Calculated properties

formula & symmetry & system & functional & remark & result \\
\hline
tantalum mononitride (TaN) & P6̄m2 & Ni_N defect & optB86b-vdW on r²SCAN geometries & not checked against measurements; may not be converged with the cell's size & solution energy of Ni relative to bulk Ni and N₂ 7.73 eV \\
O-vacancy defect near the interface of an amorphous Al₂O₃ film on amorphous InGaZnO₄ & - & 5.1 Å into the amorphous InGaZnO4 from interface 2, at a site bonded to 2 In + 2 Zn & HSE06 & one site in one model; one charge is only metastable; the glass itself may hold the carrier; includes a wider rearrangement of the stack; not converged with the cell's size; a lower structure may be missing; this method missed its lab check & (+2/0) charge transition level above the VBM of amorphous Al₂O₃ 2.60 eV; trap depth below the conduction band of amorphous Al₂O₃, +2/0 transition 2.83 eV \\
the aqueous oxidation of the In-Sb bond of In(OH)2(H2O)-SbH2 (a cluster model of InSb) by H2O2 & - & 3 further explicit waters, etchant at 1 mol/L, multistep oxidation & ωB97M-V/SMD//B3LYP-D4 & this method missed its lab check; probably too high, as this functional overestimates saddles with a long O-O bond; the metal has fewer neighbors than in many solids, so may react far more easily than its film; the metal may hold too few waters; ωB97M-V's barriers on metals are below measured ones & gas-phase electronic contribution to the activation free energy at 25 °C 118.4 kJ mol⁻¹; continuum solvation contribution to ΔG‡ at 25 °C 5.2 kJ mol⁻¹; zero-point correction to the Gibbs free energy barrier at 25 °C -8.1 kJ mol⁻¹; thermal enthalpy contribution to the Gibbs free energy of activation at 25 °C 1.0 kJ mol⁻¹; entropic component of the activation free energy (−TΔS, 25 °C) 1.4 kJ mol⁻¹ \\
β-gallia & C2/m & Ni_Ga defect, on the 4i site with 6 O neighbours at a mean 2.00 Å & HSE06 & less sure for a partly filled d or f shell; the host's gap may be too narrow; this method missed its lab check & (+1/0) defect level above the top of the valence band 1.06 eV; (+1/0) defect level below the bottom of the conduction band 3.16 eV; (0/−1) defect level above the top of the valence band 1.77 eV; (0/−1) defect level below the bottom of the conduction band 2.45 eV \\
gas-phase reaction BCl3(NH2Me) → BCl3 + MeNH2 & - & - & a collision-limit estimate on ωB97M(2)//PBE0-D3(BJ) & not checked against measurements & log10 of an upper bound on the high-pressure rate constant in s⁻¹ at 200 °C 4.3; log10 of an upper bound on the high-pressure rate constant in s⁻¹ at 300 °C 6.7; log10 of an upper bound on the high-pressure rate constant in s⁻¹ at 400 °C 8.4 \\
w-AlN:Er with Er at 25% of cation sites & - & stress-free, one quasi-random Al36Er12N48 cell, uniform polarization reversal through the layered hexagonal structure & HSE06 on r²SCAN+rVV10 geometries & not checked against measurements & ferroelectric switching energy barrier 225.4 meV per formula unit \\
non-crystalline In–Ga–Zn oxide with [In]:[Ga]:[Zn] = 1:3:2 & - & O atom (neighbours Ga at 1.78 Å (which has 3 O), Zn at 1.96 Å (5 O), Zn at 2.03 Å (4 O); 3.0 Å from the defect) at an O vacancy (charge +1; the missing O was bonded to 1 In and 3 Ga; nearest metals Ga at 1.6 Å, Ga at 1.8 Å, Ga at 2.3 Å, In at 2.4 Å and Ga at 3.2 Å) & r2SCAN & not checked against measurements; a learned potential made the glass; this form is never the stable one in HSE06 & isotropic component of the ¹⁷O hyperfine tensor -30.3 MHz; smallest-magnitude ¹⁷O A-tensor principal component -11.4 MHz; principal ¹⁷O hyperfine coupling constant of intermediate magnitude -11.6 MHz; largest-magnitude ¹⁷O A-tensor principal component -67.8 MHz \\
rhodium aluminide (RhAl) & Pm3̄m & Si_Rh defect & PBEsol + defect scattering theory & not checked against measurements & dilute-limit defect resistivity per at.% 38.5 μΩ cm per at.% \\
free-standing HfO₂ slab (parent phase: monoclinic P21/c, orientation: (111), cation layers: 3) & - & with 4 × (O replaced by 2 F) on each face per 49 Å² cell & one-shot HSE06 on r²SCAN+rVV10 orbitals and geometries & not checked against measurements & surface energy per unit area (mean of both faces, relative to the crystal and free HF and H2O at 0 K) -0.7 J m⁻²; total energy referenced to the monoclinic (P21/c) bulk crystal and isolated HF and H₂O at T = 0 K -328.5 meV per cation; E_sub per substitution of 2 F for one O on the pristine slab, using HF and producing H₂O (negative when energetically favoured) -1.504 eV; ionisation energy minus that of the adsorbate-free film (taken from the bulk valence band edge, mean of both sides) 2.37 eV \\
SiH2F2 adsorbed on Si-terminated NiSi2(111) & - & - & detailed balance with unit sticking on rev-vdW-DF2 & this method missed its lab check on binding energies & log10(kd/s⁻¹) for desorption at 200 °C 13.2; log10(kd/s⁻¹) for desorption at 300 °C 13.5; log10(kd/s⁻¹) for desorption at 400 °C 13.6 \\
P-doped amorphous SiO2 (PSG) with eight Si atoms for every P atom (simulation cell Si₃₂P₄O₇₄) & - & reaction P-O + H2 → P-H + H-O of one molecule with one P-O bond, at one 1.57 Å bond picked as typical, with the attacked P bonded to 4 O, and the leaving O to 1 P and 1 Si at an angle of 153° to the bond & PBE0-D3(BJ) on r²SCAN+rVV10 geometries & the glass is a bond-switching model; the highest of 2 saddles; the H passes by way of another atom; a higher saddle may lie on the way & calculated zone-centre energy gap of the cell at the reaction's saddle point 6.74 eV \\
Mn-decorated (101̄1)[12̄10] symmetric tilt grain boundary in hcp Ru & - & substituting for Ru, 2.53 solute atoms per nm² & LDA + Landauer transport & the same calculation in r2SCAN missed its lab check on pure metals' clean boundaries; the functionals differ widely on the added resistance; what a magnetic solute adds depends strongly on the functional; the functionals differ on the solute's moment; may not be converged; its magnetic state is unsure & solute-induced increase in specific grain boundary resistance 0.008 fΩ m²; RA product 0.290 fΩ m²; 1 − T̄ (T̄ = mean electron transmission probability) 32.1 %; Landauer conductance per unit cross-sectional area 1.104 ×10¹⁵ S/m² \\
the gas-phase dissociative electron attachment e⁻ + Ga(allyl)2 → Ga(allyl)⁻ (rearranged) + allyl & - & - & B2GP-PLYP-D3(BJ)//ωB97X-D3(BJ) & not checked against measurements & thermodynamic threshold energy at 0 K 0.65 eV \\
SiOCN glass (H atomic fraction 11%, model stoichiometry Si₄₀O₄₀N₁₈C₁₀H₁₄) & - & reaction Si-N + H2 → Si-H + H-N of one molecule with one Si-N bond, at one 1.73 Å bond picked for a low transition state, with the attacked Si bonded to 2 O, 1 N and 1 C, and the leaving N to 3 Si at angles of 107° and 135° to the bond, in the product & r²SCAN+rVV10 & the glass is a bond-switching model; the attacked bond doesn't fully break & Bader charge on the attacked Si atom 2.99 e; leaving N Bader charge -1.99 e; Bader charge of the molecule's attacking hydrogen -0.67 e; partial charge (Bader) on the transferred H 0.44 e \\
w-GaN:Y with Y at 16.7% of cation sites & - & (0001) film at -3% biaxial strain, one quasi-random Ga40Y8N48 cell, uniform polarization reversal through the layered hexagonal structure & HSE06 on r²SCAN+rVV10 geometries & not checked against measurements & ferroelectric switching energy barrier 539.1 meV per formula unit \\
the reaction CH2OH* → CHOH* + H* on Ni-terminated δ-Ni2Si(100) (axes b < a < c) & - & - & harmonic transition-state theory on RPBE//rev-vdW-DF2 & - & log10 of the forward rate coefficient in s⁻¹ at 200 °C 9.2; log10 of the forward rate coefficient in s⁻¹ at 300 °C 9.9; log10 of the forward rate coefficient in s⁻¹ at 400 °C 10.5; log10(k_rev/s⁻¹) at 300 °C, per site at unit coverages 10.6 \\